Within r2SCAN+rVV10, a vanadium aluminum carbide (0001)/ε-GaSe(0001) junction (remark: this method failed a lab check: work of separation) is found to have a work of separation (WoS) of 1.40 J/m^2. a sodium chloride (100)/calcium sulfide (100) junction was studied in r2SCAN+rVV10, where its work of separation (WoS) equals 0.813 J/m^2, its shortest nearest-neighbor distance across the interface equals 2.78 Å and its interface dipole equals -0.589 eV. Within r2SCAN+rVV10, Cmce Bi2TeO6(010) on I-4 ZnAl2Se4(100), fit 2 is found to have a work of separation (WoS) of 1.28 J/m^2, a shortest nearest-neighbor distance across the interface of 1.76 Å and an interface dipole of -0.317 eV. Within r2SCAN+rVV10, P63/mmc Ti2AlN(0001) on P-6m2 InSe(0001) (remark: this method failed a lab check: work of separation) is found to have a work of separation (WoS) of 2.54 J/m^2. a GST(0001)/indium nitride (0001)A junction was studied in r2SCAN+rVV10, where its work of separation (WoS) equals 1.00 J/m^2, its shortest nearest-neighbor distance across the interface equals 2.03 Å and its interface dipole equals 0.145 eV. F-43m ZnTe(100) on I4/mcm SrS2(001) was studied in r2SCAN+rVV10, where its work of separation (WoS) equals 1.59 J/m^2, its shortest nearest-neighbor distance across the interface equals 2.31 Å and its interface dipole equals -0.333 eV. Experiment gives Pd on Al2O3 (α) a work of adhesion of 1.52 J/m² ((0001) face, liquid metal, in vacuum, sessile drop contact angle). Within r2SCAN+rVV10, a palladium(111)/alumina(0001) (corundum type) stack (remark: this method failed a lab check: a work of adhesion's change between two substrates) is found to have an interfacial cleavage energy of 1.31 J/m^2, a metal–substrate work of adhesion W_a (not exceeding 2σ_metal) of 1.31 J/m^2 and an equilibrium contact angle of 108 °. a copper antimony disulfide (001)/strontium sulfide (100) junction was studied in r2SCAN+rVV10, where its work of separation (WoS) equals 0.602 J/m^2, its shortest nearest-neighbor distance across the interface equals 2.26 Å and its interface dipole equals 0.851 eV. Within r2SCAN+rVV10, a PdCoO2(01-12)/nickel arsenide (10-10) junction is found to have a work of separation (WoS) of 1.27 J/m^2, a shortest nearest-neighbor distance across the interface of 1.89 Å and a ΔΦ (PdCoO2 relative to NiAs) of -0.0834 eV. a ruthenium aluminide (100)/lead chloride (100) junction was studied in r2SCAN+rVV10 (remark: this method failed a lab check: work of separation), where its work of separation (WoS) equals 1.52 J/m^2. Within r2SCAN+rVV10, Im-3m Na(110) on P63/mmc Tb(10-11), fit 3 is found to have a work of separation (WoS) of 0.987 J/m^2, a shortest nearest-neighbor distance across the interface of 3.48 Å and a ΔΦ (Na relative to Tb) of -0.351 eV. Pm-3m CoGa(110) on Fm-3m TaN(100) was studied in r2SCAN+rVV10, where its work of separation (WoS) equals 2.63 J/m^2, its shortest nearest-neighbor distance across the interface equals 1.93 Å and its ΔΦ (CoGa relative to TaN) equals 1.87 eV. a ruthenium aluminide (110)/tetraindium tritelluride (010) junction was studied in r2SCAN+rVV10 (remark: this method failed a lab check: work of separation), where its work of separation (WoS) equals 1.12 J/m^2. Within r2SCAN+rVV10, a dihafnium sulfide (10-10)/ditungsten carbide (101) junction, lattice match 2 is found to have a work of separation (WoS) of 3.72 J/m^2, a shortest nearest-neighbor distance across the interface of 2.15 Å and a ΔΦ (Hf2S relative to W2C) of -0.445 eV. a SrZn2As2(0001)/bismuth selenide (0001) junction was studied in r2SCAN+rVV10, where its work of separation (WoS) equals 0.522 J/m^2, its shortest nearest-neighbor distance across the interface equals 2.64 Å and its interface dipole equals -0.0495 eV. Within r2SCAN+rVV10, a tantalum diboride (10-11)/Bi4Se3(0001) junction is found to have a work of separation (WoS) of 0.750 J/m^2, a shortest nearest-neighbor distance across the interface of 2.67 Å and a ΔΦ (TaB2 relative to Bi4Se3) of 0.0330 eV.